{"compound": "4H-SiC (P63mc) with Ga on 2.08% of the Si sites (1.0×10²¹ cm⁻³)", "system": "periodic array of neutral dopants, site beside 4 C (hexagonal), at the undoped r2SCAN lattice, site symmetry 3m, no spin-orbit coupling", "method": "TASK on r2SCAN geometries", "remark": "not checked against measurements; another form is close in energy, and other methods may prefer it", "Fermi level below the valence band edge [eV]": 0.145, "Fermi level below the conduction band edge [eV]": 3.088}
{"compound": "V_O defect in the interface region of Si4O5N2 on Si(001)", "system": "4.7 Å into the amorphous Si4O5N2 from interface 1, total charge 0, reaction: among the atoms of Si-Si + H2O, a step that breaks O-H and forms Si-H", "method": "r²SCAN", "remark": "one path at one site in one model; a more direct path may be much lower; may include a change elsewhere in the stack; not checked against measurements", "energy of the transition state relative to the neutral site alone and H2O in the gas [eV]": 0.13}
{"compound": "EtCpH adsorbed on Ru(10-11)", "system": "EtCpH: 1-ethylcyclopentadiene", "method": "detailed balance with unit sticking on optB88-vdW//rev-vdW-DF2", "remark": "the same calculation in rev-vdW-DF2 missed its lab check on binding energies", "log10 of the desorption rate constant in s⁻¹ (200 °C)": -9.6, "log10 of the desorption rate constant in s⁻¹ (300 °C)": -4.6, "log10 of the desorption rate constant in s⁻¹ (400 °C)": -1.1}
{"compound": "gas-phase oxidative addition Mo(CH2CHCH2)Cp(CO) + CH3CH2I → Mo(CH2CHCH2)(C2H5)CpI(CO)", "method": "ωB97X-D3(BJ)", "C-I distance (broken bond, in the product) [Å]": 3.24, "C-I Mayer bond order (broken bond, in the product)": 0.00, "Mo-C distance (new bond in the product) [Å]": 2.27, "Mo-C Mayer bond order (new bond in the product)": 0.97, "Mo-I distance (new bond in the product) [Å]": 2.81, "Mo-I Mayer bond order (new bond in the product)": 0.87}
{"compound": "one Pt atom on free-standing monolayer h-BN with a 21.8° tilt boundary of pentagons and heptagons, with B-B bonds", "system": "where it lands from above, in a periodic sheet of 96 atoms", "method": "HSE06+rVV10 on r2SCAN+rVV10 geometries", "remark": "the cell has a second, opposite boundary", "highest filled level relative to the vacuum (on the atom's side) [eV]": -5.73, "lowest empty level relative to the vacuum (on the atom's side) [eV]": -2.32}
{"compound": "an interstitial O2 molecule in amorphous In-Ga-Zn oxide (In:Ga:Zn = 2:1:3)", "system": "charge 0, as a triplet O2 molecule, with O bonded to Zn at 2.29 Å, and O bonded to In at 2.55 Å", "method": "r²SCAN", "remark": "a learned potential made the glass", "O-O bond length [Å]": 1.223, "highest harmonic wavenumber of the defect's atoms, with the host held [cm-1]": 1426, "mean Bader charge of that O [e]": -0.15}
{"compound": "zinc-blende GeSi", "system": "Nb incorporated on the Ge sublattice, ordered model, q = -1, spin moment 2 μB, without phonon-carrier scattering, n_def = 1×10²⁰ cm⁻³", "method": "HSE06 (partly with r2SCAN force constants) + T-matrix and Boltzmann transport", "remark": "the same calculation in r2SCAN missed its lab check on dopants that give free carriers; leaves out scattering by the defect's spin or reorientation; from a small supercell, whose images affect the defect strongly; the real, disordered material conducts heat much less well", "lattice thermal conductivity at 300 K (free paths limited by boundaries to 20 nm) [W/(m K)]": 7.65, "lattice thermal conductivity at 300 K (free paths limited by boundaries to 100 nm) [W/(m K)]": 15.4, "lattice thermal conductivity at 300 K (free paths limited by boundaries to 1000 nm) [W/(m K)]": 27.9}
{"compound": "shorted metal-ferroelectric-metal structure of Pca2_1 Hf0.5Zr0.5O2(111) with Ru(0001) as top and bottom electrodes", "system": "6 cation planes thick, ordered alloy, hcp Ru strained to fit the film, abrupt single-domain model, polarization counted from cubic fluorite, with 1/2 F added for each outermost cation at its top interface, polarized away from the top interface, at the interface that the polarization points toward", "method": "r2SCAN+rVV10", "remark": "not checked against measurements", "areal density of contacts from the film's Hf to the electrode's Ru [per nm²]": 13.3, "shortest length of contacts from the film's Hf to the electrode's Ru [Å]": 2.97, "mean length of contacts from the film's Hf to the electrode's Ru [Å]": 3.29}
{"compound": "nitrided SiO2 on the (0001) and (000-1) faces of 4H-SiC", "system": "Si atom (bonded to 1 O at 1.65 Å and 3 C at 1.87 to 1.88 Å; 0.7 Å into the 4H-SiC from the interface at the Si face (0001) of 4H-SiC) in a stack", "method": "PBEsol ΔSCF on HSE06 geometries", "remark": "atoms' shifts narrowly missed their lab check; one small model of the interface; the frozen core made Si's shifts 12% too large in test molecules", "core-level Si 2p binding-energy shift (relative to the mean line inside the 4H-SiC) [eV]": 0.45, "initial-state part of the Si 2p shift (relative to the mean line inside the 4H-SiC) [eV]": 0.15, "final-state (screening) part of the Si 2p shift (relative to the mean line inside the 4H-SiC) [eV]": 0.30}
{"compound": "free-standing wurtzite (P6_3mc) ZnO(10-10) slab with 6 cation layers", "system": "clean surface", "method": "r2SCAN+rVV10", "remark": "this method missed its lab check", "change from the bulk in the spacing between cation layers 1 and 2 (counted from the surface, mean of both faces) [%]": -3.4, "change from the bulk in the spacing between cation layers 2 and 3 (counted from the surface, mean of both faces) [%]": -0.5, "change from the bulk in the spacing between cation layers 3 and 4 (counted from the surface, mean of both faces) [%]": -0.2}
{"compound": "the reaction Mo(C6H6)2* → Mo(cyclo[CCHCHCHCHCH])(C6H6)* + H* on Mo(110) precovered with 11.4 O per nm²", "system": "1.75 nm² cell", "method": "rev-vdW-DF2", "remark": "this method missed its lab check on clean surfaces' barriers; includes a transfer of charge that depends on the cell, and is probably overstated; the layer has a lower arrangement that the search missed; the barrier may be too high, as the path starts above the reactants' lowest state; the layer rearranges into a higher form than its reference, and a lower one may exist", "activation barrier from the adsorbed reactant [eV]": 1.26}
{"compound": "aqueous cleavage of the Ti-N bond of Ti(NH2)3-NHTi(NH2)3 (a cluster model of a nitrogen-rich nitride of Ti) by HO2⁻ (keeping its O-O bond)", "system": "explicit solvation by 3 extra waters, 1 molar etchant, direct channel, not via an adduct", "method": "LC-ωPBE-D3(BJ)/SMD//B3LYP-D4", "remark": "this method missed its lab check; the metal has fewer neighbors than in many solids, so may react far more easily than its film; the metal may hold too few waters; ωB97M-V's barriers on metals are below measured ones; forms with a further bridge, which can be much lower, were left out", "Gibbs energy barrier at 25 °C (largest rise from the reactants or any minimum reached first) [kJ/mol]": 40.8, "log10 of the Eyring rate per bond in s⁻¹ (25 °C, 1 mol/L of etchant)": 5.6}
{"compound": "monolayer GeS (SnS type)", "system": "at +4% strain along the zigzag axis with the other axis held, in a form with no polar shift, on the polar form's lattice", "method": "r2SCAN+rVV10", "remark": "not checked against measurements", "energy relative to the polar form [meV per 4-atom cell]": 811.30}
{"compound": "B1-MgO/B1-CaO (110) superlattice", "system": "2 and 2 cation planes in turn, stress-free, space group Pmmn", "method": "PBEsol", "remark": "not checked against measurements", "lowest zone-center optical phonon (16-atom cell, no LO-TO splitting) [cm-1]": 125, "highest zone-center optical phonon (16-atom cell, no LO-TO splitting) [cm-1]": 532}
{"compound": "perovskite SrTiO3 with 1 Hf for Ti in 4 formula units", "system": "(001) film clamped to the lattice of SrRuO3, space group P1, pseudocubic axes a ≤ b", "method": "LDA", "remark": "not checked against measurements; functionals give different space groups; for one orientation of the dopants; the cell is polar, so this may be a frozen ferroelectric's response; omits the quantum motion that keeps real SrTiO3 non-polar; includes local shifts around the defects", "ionic polarization from formal charges [μC/cm²]": 8.4}
{"compound": "copper dialuminide", "space_group": "I4/mcm", "system": "freestanding 1.41-nm-thick (110)-oriented thin film, 13-layer slab, Al-terminated on both sides, outermost Al–Al interlayer spacing 1.35 Å before relaxation, transport along [1-1-1] at 300 K", "method": "PBEsol on rescaled r2SCAN geometries", "remark": "not checked against measurements", "ballistic conductance per width (Fermi level shifted by -0.2 eV) [G₀/nm]": 15.4, "ballistic conductance per width (Fermi level shifted by -0.1 eV) [G₀/nm]": 14.5, "ballistic conductance per width (Fermi level shifted by +0.1 eV) [G₀/nm]": 14.5, "ballistic conductance per width (Fermi level shifted by +0.2 eV) [G₀/nm]": 13.5}
{"compound": "Al2O3/SiO2/(001) Si heterostructure", "system": "mean line of the regular O atoms inside the amorphous SiO2 on the channel's upper face in a stack", "method": "r2SCAN ΔSCF on HSE06 geometries", "remark": "one small model of the interface", "core-level O 1s binding energy (from the valence band maximum of Si, calibrated to one measured line) [eV]": 532.56}
{"compound": "substitutional Cl at the O site in a-InGaZnO with In:Ga:Zn = 1:2:1", "system": "at an O site originally bonded to Ga at 1.84 Å, Zn at 1.88 Å, Ga at 1.88 Å", "method": "DD-PBE0", "remark": "a learned potential made the glass; not checked against measurements; one site in one model; may include the glass's own relaxation; the ion has left its site, so it's more like an interstitial near a neutral vacancy; includes a lasting rearrangement of the glass", "transition level below conduction band (+1/-1) [eV]": -0.49}
{"compound": "low quartz (silica)", "system": "complex of N incorporated on the O sublattice and a F interstitial defect, charge +1, spin 1/2, about C1 symmetry, nucleus: N with 1 F at 1.33 Å and 2 Si at 1.84 to 1.85 Å, part of the defect and with the most spin", "method": "HSE06", "remark": "the sign means little, as η is near 1", "quadrupole coupling eQVzz/h of ¹⁴N [MHz]": 6.08, "field-gradient asymmetry η": 0.94}
{"compound": "interstitial carbon just below the silicon-terminated (111) surface of C54-phase TiSi2", "system": "axes a < b < c, 1.5 C atoms/nm², most stable site up to 2.15 Å deep", "method": "RPBE on rescaled rev-vdW-DF2 geometries", "remark": "the same calculation in rev-vdW-DF2 missed its lab check on pure metals; the clean surface is partly reconstructed; a host atom moved far off its site; reference state: a host atom moved far off its site", "energy relative to C on the surface [eV]": 0.87}
{"compound": "CdI2-type hafnium disulfide", "system": "Ru incorporated on the Hf sublattice", "method": "DD-RSH-CAM", "remark": "less sure for a partly filled d or f shell; a charge may not be stable", "transition level above valence band (+1/0) [eV]": 0.07, "transition level below conduction band (+1/0) [eV]": 1.98}
{"compound": "amorphous phase of In-Ga-Zn-O with 2:1:2 cation stoichiometry", "system": "In atom (bonded to 5 O at 2.11 to 2.33 Å), melt-quench model no. 1, without defects", "method": "LAK on r2SCAN geometries", "remark": "such values missed their lab check, which had only other elements; a learned potential made the glass", "quadrupole coupling C_Q of ¹¹⁵In [MHz]": 160}
{"compound": "4H-silicon carbide", "space_group": "P6_3mc", "system": "Au incorporated on the Si sublattice, 4H, Si(h) site, neutral charge state, 3 unpaired electrons, defect concentration 1×10²⁰ cm⁻³", "method": "PBEsol (partly with r2SCAN force constants) + T-matrix and Boltzmann transport", "remark": "the same calculation in r2SCAN missed its lab check; leaves out scattering by the defect's spin or reorientation; from a small supercell, whose images affect the defect strongly", "mean phonon-defect scattering rate from the mass change alone (2 THz) [ns⁻¹]": 5.2, "mean phonon-defect scattering rate from the mass change alone (3 THz) [ns⁻¹]": 80, "mean phonon-defect scattering rate from the mass change alone (4 THz) [ns⁻¹]": 800, "mean phonon-defect scattering rate from the mass change alone (6 THz) [ns⁻¹]": 110, "mean phonon-defect scattering rate from the mass change alone (8 THz) [ns⁻¹]": 60, "mean phonon-defect scattering rate from the mass change alone (12 THz) [ns⁻¹]": 67}
{"compound": "Ti(0001) with a terrace F coverage of 0.8 nm⁻²", "system": "etch step *Ti + *F → TiF(g) (the Ti is an adatom, and takes F from the terrace), A = 1.19 nm² per surface cell", "method": "RPBE//r2SCAN+rVV10", "remark": "not checked against measurements; a higher saddle may lie on the way; its electronic state is in doubt; r2SCAN+rVV10's magnetism here may be an artefact", "activation barrier [eV]": 0.42, "reverse barrier (from the adsorbed products) [eV]": 0.16}
{"compound": "pre-reactive complex for the protonolysis reaction TiBr4 + N2H4 → Ti(NH2NH)Br3 + HBr in the gas phase", "system": "multiplicity: singlet", "method": "ωB97X-D3(BJ)", "H-Br distance (bond that the reaction forms) [Å]": 2.76, "H-Br Mayer bond order (bond that the reaction forms)": 0.02}
{"compound": "surface reaction SiH4* + Cl* → SiH3* + HCl* on the Si-terminated CoSi2(111) surface", "method": "harmonic transition-state theory on RPBE//rev-vdW-DF2", "remark": "only an estimate, as no saddle converged", "log10 of the backward rate constant in s⁻¹ (300 °C, per site at unit coverages)": 8.0}
{"compound": "iridium", "space_group": "Fm-3m", "system": "step edge parallel to [010] between (100) terraces, stepped (301) face without reconstruction, monolayer steps, 5.8 Å terrace width, 8-coordinate Ir atom counting bonds up to 3.25 Å", "method": "PBEsol", "outward displacement from the bulk site (normal to the vicinal surface) [Å]": -0.11, "mean change in its bond lengths from the bulk [%]": -1.7, "centre of its occupied d states (relative to the Fermi level) [eV]": -3.03}
{"compound": "InGaZnO4 (amorphous, low density, 5.24 g/cm³)", "system": "metal with a share of the trapped electrons at interstitial H (charge -1; with two electrons trapped on metals)", "method": "LAK ΔSCF on r2SCAN geometries", "remark": "not checked against measurements; a learned potential made the glass; without the cell's charged background, about 0.2 eV higher per unit of positive charge; some sites may ionize in a larger cell; most sites include a lasting rearrangement of the glass; most sites are probably less stable than at charge +1", "core-level Zn 2p binding-energy shift (relative to its element's mean in the defect-free film, mean over 4 sites where that is Zn) [eV]": 0.09, "core-level Zn 2p binding-energy shift (relative to its element's mean in the defect-free film, lowest of 4 sites where that is Zn) [eV]": -0.21, "core-level Zn 2p binding-energy shift (relative to its element's mean in the defect-free film, highest of 4 sites where that is Zn) [eV]": 0.61}
{"compound": "amorphous In-Ga-Zn oxide (In:Ga:Zn = 3:2:1)", "system": "Ga atom (neighbours O at 1.84, 1.84 and 1.88 Å; nearest metal Ga at 3.03 Å; 1.98 Å from the defect) with the most spin in its sphere at an O vacancy (charge +1; the missing O was bonded to 2 In, 1 Ga and 1 Zn; nearest metals Ga at 2.0 Å, Zn at 2.5 Å, In at 2.7 Å, In at 3.1 Å and In at 3.6 Å)", "method": "HSE06 on r2SCAN geometries", "remark": "not checked against measurements; a learned potential made the glass; it may ionize in a larger cell; this method's Ga and In couplings were 30 to 70% too small in two measured radicals; the isotropic part lacks core polarization; this form is never the stable one in HSE06", "isotropic ⁶⁹Ga hyperfine coupling [MHz]": 2012, "principal ⁶⁹Ga hyperfine value (smallest in size) [MHz]": 1947, "principal ⁶⁹Ga hyperfine value (middle in size) [MHz]": 1951, "principal ⁶⁹Ga hyperfine value (largest in size) [MHz]": 2137}
{"compound": "rutile TiO2 supercell (8 formula units) with 1 Sn substituting for Ti", "system": "(110) film at +2% biaxial strain, space group Cm, the ideal rutile cell's axes a ≤ b, single domain at 0 K and fixed strain", "method": "LDA", "remark": "the same calculation in r2SCAN+rVV10 missed its lab check; the cell is polar, so this may be a frozen ferroelectric's response; undoped rutile TiO2 comes out much too soft", "lowest principal static permittivity": 86.9, "middle principal static permittivity": 128, "highest principal static permittivity": 432}
{"compound": "gas-phase dissociative electron attachment e⁻ + SnCl2(PMe3) → SnCl(PMe3) + Cl⁻", "method": "B2GP-PLYP-D3(BJ)//ωB97X-D3(BJ)", "remark": "not checked against measurements", "thermochemical threshold energy at 0 K [eV]": 0.49}
{"compound": "Si-doped InAs (F-43m, 5.6×10²⁰ cm⁻³, 3.12% of As sites substituted)", "system": "periodic dopant array, charge state q = 0, cell fixed to the undoped r2SCAN+rVV10 lattice, no SOC", "method": "r²SCAN", "remark": "the same calculation in HSE06 missed its lab check", "theoretical change in the band gap on doping (between the host-like band edges) [eV]": 0.008}